methylated amorphous SiO$_2$ as a model for SiOCH, with 2.8 Si–CH$_3$ nm⁻² and 1.4 OH nm⁻², methanesulfonic acid adsorbed, A = 1.45 nm² per cell; r2SCAN+rVV10 (remark: one patch of a glass that a learned potential made; the slab may have a lower form); shortest distance from the molecule's O to the surface's H: 1.79 Å; shortest distance from the molecule's H to the surface's O: 1.86 Å; Bader net charge of the adsorbate: -0.01 e
the aqueous cleavage of the Si-O bond of SiH3-OSiH3 (a cluster model of hydrogen silsesquioxane) by water (helped by H3PO4), 3 further explicit waters, etchant at 1 mol/L, an alternative to the lowest path found, associative path; ωB97M-V/C-PCM//B3LYP-D4 (remark: this method missed its lab check); activation free energy at 25 °C (largest rise from the reactants or any earlier minimum): 83.0 kJ mol⁻¹
diamond-cubic germanium, Cu$_\text{Ge}$ center, total spin moment of 1 μB in the -2 charge state and 0 μB in the -3 charge state; DD-r2SCAN; total mass-weighted distortion ΔQ (-2/-3): 1.96 amu^½ Å; largest atom displacement on changing charge state, -2/-3: 0.07 Å
SiPh(OMe)3 adsorbed on bare Mo(110), molecularly adsorbed at 0.65 per nm²; vdW-DF2 (remark: the same calculation in r2SCAN+rVV10 missed its lab check); adsorption energy (negative if bound): -1.96 eV
diamond cubic Si [Fd-3m], Ag on Si's site next to interstitial H, charge +1, spin 1/2, about C1 symmetry, nucleus: Si with 3 Si at 2.31 to 2.38 Å and 1 Ag at 2.40 Å, 4.16 Å from the atom with the most spin; DD-PBE0 on HSE06 geometries (remark: the isotropic part lacks core polarization); isotropic ²⁹Si hyperfine parameter A$_{iso}$: -18.4 MHz; ²⁹Si anisotropic hyperfine parameter b (with A∥ = a + 2b): -11.1 MHz
hydroxylated ZrO$_2$($\bar{1}$11) in the monoclinic phase, with 4.5 bridging OH/nm², bis(ethylcyclopentadienyl)ruthenium adsorbed, 1.33 nm² supercell, gas pressure 10 Pa; transition-state theory on rev-vdW-DF2//r2SCAN+rVV10 (remark: not checked against measurements); log10 θ$_{eq}$ of the intact molecule at 250 °C, neglecting reactions: -6.3
a free-standing (0001) film of 8 cation layers cut from α (corundum, R-3c) Al2O3, indexed on a 4.8 × 4.8 × 13.0 Å cell, with 1 HCl taken up on each face per 20 Å² cell; r2SCAN+rVV10 (remark: not checked against measurements; sensitive to the arrangement of H; the k-mesh can miss a band edge); E$_{vac}$ − E$_{CBM}$(bulk) averaged over both faces: 2.14 eV
TlLa$_3$C [No. 221], r²SCAN geometry; r2SCAN + Boltzmann transport with a constant mean free path (remark: this method missed its lab check; the bands' parts of the mean Hall coefficient nearly cancel, so unequal scattering could change even its sign); effective carrier density derived from the magnitude of the averaged Hall coefficient at 295 K: 0.906 ×10²² cm⁻³; Hall mobility at 295 K divided by the mean free path in nm: 1.99 cm²/(V s)
amorphous 3:1:1 indium-gallium-zinc oxide, In atom (bonded to 6 O; to 5 O without the defect; 3.78 Å from the defect) at an O vacancy (charge +2; the missing O was bonded to 2 In, 1 Ga and 1 Zn; nearest metals Zn at 2.1 Å, In at 2.4 Å, Ga at 2.5 Å, In at 2.7 Å and Zn at 3.3 Å); HSE06 on r2SCAN geometries (remark: such values missed their lab check, which had only other elements; a learned potential made the glass; includes a lasting rearrangement of the glass); ¹¹⁵In nuclear quadrupole coupling constant (C_Q): 105 MHz
aqueous Si-N scission with HF as the etching species (Si(NH$_2$)$_3$-NHCH$_3$ cluster for SiCN), 3 additional explicit H₂O, etchant at 1 mol L⁻¹, associative reaction path; ωB97M-V/C-PCM//B3LYP-D4 (remark: this method missed its lab check); G(reactant complex) − G(separated reactants) at 25 °C: -2.8 kJ mol⁻¹; activation free energy from the separated reactants to the first transition state (Si–F bond formation) at 25 °C: 18.1 kJ mol⁻¹; G(adduct intermediate) − G(separated reactants) at 25 °C: -39.5 kJ mol⁻¹; Gibbs free energy change ΔG on going from the separated reactants to the second TS (Si–N scission) at 25 °C: -23.7 kJ mol⁻¹; Gibbs free energy of the product complex relative to the separated reactants at 25 °C: -91.3 kJ mol⁻¹
unmodified cobalt (0001), ordered monolayer of the carboxylic acid C5H10O2 (R-COOH → RCOO* + ½ H2, R = butyl), packing density 4.76 molecules/nm², 1 per supercell; rev-vdW-DF2 (remark: this kind of calculation missed its lab check; such tilts were far too large); θ$_{tilt}$ of the chains (vs surface normal): 38 °
intermediate in the aqueous oxidation of the Ge-Ge bond of Ge(GeH3)F2-GeH3 (a cluster model of germanium) by H2O2, 3 further explicit waters, etchant at 1 mol/L, multistep oxidation; at this point: adduct; B3LYP-D4/C-PCM; d(Ge–Ge) for the bond to the leaving group: 2.445 Å; new Ge–O bond length: 1.921 Å; new bond–leaving group bond angle: 114 °
Ir(111) surface with a 1/4 ML (2×2) oxygen overlayer in fcc hollow sites, C atom (bonded to H and 2 C; one of 4 alike) of intact adsorbed benzotriazole, surface concentration Γ = 0.98 nm⁻²; PBEsol ΔSCF on r2SCAN+rVV10 geometries (remark: its lab check passed, but had no case like this; a charge-transfer final state, so the main line may lie higher); C 1s BE (vs. E$_F$, one-point calibration to experiment): 284.44 eV
nitrogen transfer from adsorbed CH$_2$N to the Si-terminated TiSi(210) surface (b < c < a setting) to form adsorbed CH$_2$; r2SCAN+rVV10//rev-vdW-DF2 (remark: the same calculation in rev-vdW-DF2 missed its lab check); activation energy (E$_a$) relative to the adsorbed reactant state: 1.68 eV
Σ25 (710)[001] symmetric tilt grain boundary in rock-salt TiN; DFT (r2SCAN) (remark: not checked against measurements); work of separation W$_{sep}$ to relaxed, clean crystal surfaces: 1.40 J/m^2; ideal work of cleavage of the bulk crystal on the GB planes: 3.45 J/m^2
fluorinated monoclinic HfO2(-111), with 18.3 F per nm², surface Hf atom (bonded to 4 F and 4 O; 2.2 Å below the adsorbate-free surface's top heavy atom) beside intact adsorbed acetic acid, coverage 0.76 per nm²; PBEsol ΔSCF on r2SCAN+rVV10 geometries (remark: its lab check passed, but had no case like this; the surface is metastable, as it has a lower form; its calibration, in a metal, may not carry over; a bond of the surface opens; less sure for a transition metal in a compound); Hf 4f7/2 XPS peak position on a binding-energy scale zeroed at the adsorbate-free surface's vacuum level and calibrated with one measured line: 24.17 eV
elementary step *Ir(CH$_2$CHCH$_2$)$_2$ + *H → *Ir(CH$_2$CHCH$_2$) + *CH$_3$CHCH$_2$ on the Si-terminated (011) surface of IrSi (b < a < c setting); optB88-vdW//rev-vdW-DF2 (remark: the same calculation in rev-vdW-DF2 missed its lab check; the saddle is only one stage's, and another may be higher; DFT didn't follow the whole path); energy barrier measured from the isolated adsorbed reactants: 1.06 eV
diffusion of the Sc vacancy along the coincidence interface of Al3Sc(111) with O-terminated α-quartz SiO2(0001), coincidence-site match of 3:4 surface cells, θ = 30°, SiO$_2$ strain 1.7%, 1.7%; RPBE (remark: the same calculation in r2SCAN missed its lab check; an idealized interface; a lower structure may exist); migration barrier along [10$\bar{1}$]: 2.34 eV; migration barrier along [$\bar{1}$2$\bar{1}$]: 2.34 eV; excess migration barrier over bulk for the easiest direction: -0.89 eV; migration barrier in the easiest direction minus the bulk's, plus the segregation energy: -2.15 eV
CH$_3$CN(ads) → CH$_3$C(ads) + N(ads) on NiAl(110) with mixed Al/Ni termination; rev-vdW-DF2; stretched C-N bond length in the TS geometry (bond breaking): 2.02 Å; rigid-slab imaginary frequency at the first-order saddle point, given as a positive number: 342 cm^-1; q$_{Bader}$(ads) at the TS: -2.27 e; ZPE correction to E$_a$,fwd: -0.06 eV
a-InGaZnO$_4$ (cooling rate 3 K/ps), O atom (of a hydroxyl; neighbours Ga at 2.04 Å (which has 5 O), Zn at 2.16 Å (5 O), In at 2.18 Å (6 O); H at 1.001 Å; 1.0 Å from the defect) at interstitial H (charge +1; as a hydroxyl; nearest metals Zn at 2.3 Å, Ga at 2.4 Å, Zn at 2.4 Å, In at 2.6 Å and Zn at 2.7 Å); DFT (r2SCAN) (remark: such values missed their lab check; a learned potential made the glass); oxygen-17 quadrupolar coupling C_Q: -4.57 MHz; electric-field-gradient (EFG) asymmetry η: 0.83
4H-silicon carbide, Ca$_\text{C}$ center, 4H polytype, hexagonal (h) C site, charge -1, 1 unpaired electron, Ca relaxed off the site, no free-carrier scattering, 1e20 defects/cm³; r2SCAN + T-matrix and Boltzmann transport (remark: this method missed its lab check on dopants that give free carriers; leaves out scattering by the defect's spin or reorientation; rough, as an atom is too loosely held to be harmonic; its structure depends on the supercell's size); average phonon-defect relaxation rate 1/τ at 2 THz, mass mismatch only: 0.075 ns⁻¹; average phonon-defect relaxation rate 1/τ at 3 THz, mass mismatch only: 0.42 ns⁻¹; average phonon-defect relaxation rate 1/τ at 4 THz, mass mismatch only: 1.5 ns⁻¹; average phonon-defect relaxation rate 1/τ at 6 THz, mass mismatch only: 13 ns⁻¹; average phonon-defect relaxation rate 1/τ at 8 THz, mass mismatch only: 70 ns⁻¹; average phonon-defect relaxation rate 1/τ at 12 THz, mass mismatch only: 29 ns⁻¹
shorted FeCAP made of (001)-oriented Pca21 HfO$_2$ and (111)-oriented, titanium-terminated TiN electrodes, 4 cation planes thick, rock-salt TiN strained to fit the film, abrupt single-domain model, polarization counted from cubic fluorite, at the interface that the polarization points away from; r2SCAN+rVV10 (remark: not checked against measurements); film–electrode spacing, measured from the outermost cations to the first electrode plane: 2.77 Å; interface-plane rumpling on the electrode side: 0.14 Å; QTAIM charge per unit area on the closer half of the electrode: 6.31 e/nm²; average Bader charge of the film's outermost O atoms: -1.40 e; maximum height of the film's O atoms above its outermost cation plane: 1.67 Å
2H-aluminum nitride, Ru$_\text{Al}$ center; r2SCAN with HSE06 band edges; zero-phonon energy for hole capture at a centre of charge 0: 2.93 eV; E$_{rel}$ (h⁺ capture at q = 0): 0.71 eV; mean phonon energy E$_{ph}$ for capture of a hole by the 0 charge state: 79 meV; lower bound on the Huang–Rhys factor S for hole capture in charge state 0: 9.1; classical hole capture barrier (q = 0): 1.72 eV; PL band width W(300 K) for hole capture by the 0 state: 0.59 eV
surface decomposition of AlH$_2$(CH$_3$)* to AlH(CH$_3$)* + H* on the Al termination of Al$_3$Ti(110); RPBE//rev-vdW-DF2; activation energy (E$_a$) relative to the adsorbed reactant state: 0.40 eV; apparent activation barrier, referenced to the gas-phase reactant: -1.09 eV
amorphous 1:1:4 indium-gallium-zinc oxide, O atom (neighbours Zn at 1.90 Å (which has 4 O), Zn at 1.91 Å (4 O), Zn at 1.92 Å (4 O); 3.19 Å from the defect) at an O vacancy holding one H (charge +1; as H on metal; the missing O was bonded to 1 Ga and 2 Zn; nearest metals Ga at 1.7 Å, Zn at 1.9 Å, Zn at 2.9 Å, Ga at 3.4 Å and Zn at 3.4 Å); DFT (r2SCAN) (remark: not checked against measurements; a learned potential made the glass; without the cell's charged background, about 0.2 eV higher per unit of positive charge; with the core hole its sign may differ); O 1s binding energy shift without final-state effects, relative to the O average in the defect-free film: -0.64 eV; O 1s BE shift (initial state only, same atom, defective minus pristine): -0.27 eV
gas-phase adduct of Al(CH$_3$)$_2$Cl with SiH$_2$Cl$_2$ preceding the silylation step that forms Al(SiHCl$_2$)(CH$_3$)Cl and CH$_4$, S = 0; PBE0-D3(BJ)//ωB97X-D3(BJ) (remark: not checked against measurements); enthalpy change from the free reactants at 298 K: -33.4 kJ mol⁻¹
the gas-phase ion-pair formation e⁻ + [Al(NMe2)3]2 → Al(NMe2)3⁺ + Al(NMe2)3⁻ + e⁻; PBE0-D3(BJ)//ωB97X-D3(BJ) (remark: not checked against measurements); 0 K thermochemical threshold energy: 9.51 eV
isolated neutral Cd–In atom pair, in the lowest electronic state located; scalar-relativistic r2SCAN; energy gap between the two lowest electronic configurations found at 0.35 Å: 0.40 eV; energy gap between the two lowest electronic configurations found at 0.4 Å: 0.62 eV; energy gap between the two lowest electronic configurations found at 0.45 Å: 0.59 eV; energy gap between the two lowest electronic configurations found at 0.5 Å: 0.06 eV; energy gap between the two lowest electronic configurations found at 1 Å: 0.03 eV; energy gap between the two lowest electronic configurations found at 1.2 Å: 0.88 eV
gaseous OsBr3⁺, triplet, cation of: osmium tribromide; ωB97X-D3(BJ); harmonic vibrational frequency of mode 1 of 6 (ascending order): 53 cm^-1; harmonic vibrational frequency of mode 2 of 6 (ascending order): 79 cm^-1; harmonic vibrational frequency of mode 3 of 6 (ascending order): 80 cm^-1; harmonic vibrational frequency of mode 4 of 6 (ascending order): 299 cm^-1; harmonic vibrational frequency of mode 5 of 6 (ascending order): 362 cm^-1; harmonic vibrational frequency of mode 6 of 6 (ascending order): 362 cm^-1
bare W(110) slab, reaction MoOCl4 → MoOCl3* + Cl* at a full inhibitor layer of aniline (bound by aniline → C6H6N* + ½ H2; 2.0 per nm²), A = 1.48 nm² per cell; rev-vdW-DF2//r2SCAN+rVV10 (remark: not checked against measurements); ΔE$_{TS}$ (vs. separated reactants): -4.48 eV; surface reaction barrier starting from the adsorbed state: 0.58 eV; energy of the adsorbed products relative to the separated reactants: -4.78 eV
wurtzite CoO(0001) with 5.7 bridging OH per nm² (a model of native cobalt oxide), reaction OH* + H2 → H* + H2O, A = 1.40 nm² per cell; rev-vdW-DF2//r2SCAN+rVV10 (remark: not checked against measurements; this method nearly closes the oxide's gap); energy of the adsorbed products relative to the separated reactants: 0.00 eV; net reaction energy with reactants and products at infinite separation: 0.94 eV; reaction energy between isolated reactants and isolated products, surface annealed: 0.51 eV; desorption energy E$_{des}$ of the gas-phase product: 0.94 eV
Co(CO)$_3$* → Co(CO)$_2$* + CO* on Si-terminated CoSi$_2$(111) with 16.1 preadsorbed Si atoms/nm², in-plane cell area 1.12 nm²; harmonic transition-state theory on RPBE//rev-vdW-DF2; 200 °C forward rate constant, log10(k/s⁻¹): 9.4; 300 °C forward rate constant, log10(k/s⁻¹): 10.0; 400 °C forward rate constant, log10(k/s⁻¹): 10.4; lg(k$_{rev}$/s⁻¹) at 300 °C, site-normalised, unit coverages: 8.8